Calculated properties

Formula & Space group & Case & Theory & Result \\
\hline
tetragonal Ba$_{4}$SbTe$_{2}$Cl (100) surface & I4/mmm & 6.9 Å film & DFT (PBEsol) & calculated electronic band gap 0.80 eV \\
orthorhombic Sc$_{2}$InAlN$_{4}$ & Pmm2 & substitutional carbon impurity at the nitrogen site (site 1 of 8), 12.5% C & WC & calculated largest E$_{g}$ near the Fermi energy 0.232 eV; calculated gap between the highest occupied and lowest unoccupied levels 0.000 eV \\
Y$_{2}$CuAs$_{2}$ & - & (11$\bar{2}$0)-oriented slab, about 8 Å thick (on the ordered crystal's own axes) & DFT (PBEsol) & density of states within about 0.2 eV of the Fermi energy 0.569 states/eV per atom \\
rhombohedral Li$_{2}$CaPbCl$_{6}$ & R3 & substitutional magnesium impurity at the lithium site (site 2 of 2), 1 in 8 & DFT (PBEsol) & total spin moment per cell 1 μB; maximum spin magnetic moment on a single atom 0.308 μB \\